Simulation summary

Formula & Space group & Method & Net magnetic moment [μB/atom] \\
\hline
MgGe4Se5 & R3m & r2SCAN+rVV10 & 0.00 \\
Ga₁₂O₁₈H & Cm, No. 8 & r²SCAN & 0.00 \\
V3Ni2SiO & Fd-3m & r²SCAN & 0.00 \\
CsCuHfTe3 & Cmcm & r2SCAN+rVV10 & 0.00 \\